formula & space group & case & theory & result \\
\hline
SnPt$_2$S$_6$ & - & bromine substituting for sulfur (next to 1 Pt and 2 Sn) in a sheet, 1 out of 18 & GGA-PBEsol & electron affinity 4.82 eV \\
Al5InP6 & Cm & - & PET-OMAD-S+D3(BJ) (machine-learned potential) & lowest optical phonon at the zone centre (negative if imaginary) 72.23 cm⁻¹ \\
Nb2C & - & (10-10) film, about 11 Å thick, with Ta for the outermost Nb & LDA & density of states within about 0.2 eV of the Fermi level 0.784 states/eV per atom \\
InGaO$_3$ & R32 & fluorine substituting for oxygen (next to 2 Ga), 1 out of 24 & SevenNet-l3i5+D3(BJ) (machine-learned potential) & substitution energy -0.30 eV \\
AuSb$_2$ & Pa$\bar{3}$ & (001) surface plane, 13.3 Å slab & r²SCAN & work function 4.51 eV \\
In2AlPAs2 & P3m1 & - & HSEsol & theoretical band gap 1.04 eV \\
CsBiRe$_2$O$_8$ & P$\bar{3}$m1 & - & r²SCAN & density 5.317 g/cm³; mean distance to the nearest neighbour 1.941 Å; lattice constant a 5.914 Å; lattice constant c 8.685 Å; mean distance from Re to its 4 nearest neighbours 1.775 Å \\
NiPt & R$\bar{3}$m & (10$\bar{1}$0) surface plane, 3.9 Å slab & GGA-PBEsol & mean distance to the nearest neighbour 2.474 Å; distance between the film's outermost nuclei 2.813 Å; shortest distance between two atoms 2.379 Å \\